Calculated properties

With SevenNet-l3i5 (machine-learned potential), we obtain for the (101̄0) surface plane of α-Sc (17.2 Å thick layer) a γ_surf of 1.22 J/m2.
With r2SCAN, we obtain for the (0001) surface plane of Au₃Sc (No. 194) (9.6 Å thick layer) (remark: doubtful: it includes the strain energy of another functional's geometry) a γ_surf of 1.21 J/m2.
Calculations on the (100) surface plane of CuCoV (No. 107) (7.5 Å thick layer) with MACE-MPA-0 (machine-learned potential) yield a γ_surf of 2.24 J/m2.
Calculations on the (112̄0) surface plane of Ca₂N (No. 166) (9.0 Å thick layer) with PBE yield a γ_surf of 0.82 J/m2.
Calculations on the (010) surface plane of IrWO₄ (No. 65) (6.6 Å thick layer) with PBE (remark: doubtful: it includes the strain energy of another functional's geometry) yield a γ_surf of 1.13 J/m2.
With PBE, we obtain for the (010) surface plane of Nb₂TaN₃ (No. 8) (8.8 Å thick layer) (remark: doubtful: it includes the strain energy of another functional's geometry) a γ_surf of 3.04 J/m2.
Calculations on the (001) surface of BaLa2HfO6 (P21/c) (8.7 Å film) with SevenNet-l3i5+D3(BJ) (machine-learned potential) yield a γ_surf of 1.14 J/m2.
Calculations on the (101̄0) surface plane of AlGa (No. 166) (5.0 Å thick layer) with PET-OMat-S (machine-learned potential) yield a γ_surf of 0.59 J/m2.